compound & case & functional & remark & passivation reaction energy (negative if exothermic) exchanging atoms with N2 molecules and O2 molecules (Fermi level at mid-gap of orthorhombic Hf0.5Zr0.5O2) [eV] \\
\hline
O vacancy with 2 N in place of 2 O beside it near the interface of orthorhombic Hf0.5Zr0.5O2(100) on amorphous Al2O3 & 0.7 angstroms inside the Al₂O₃ (amorphous) from interface 1 & r2SCAN & one site in one model; a lower structure may be missing; not checked against measurements & 8.16 \\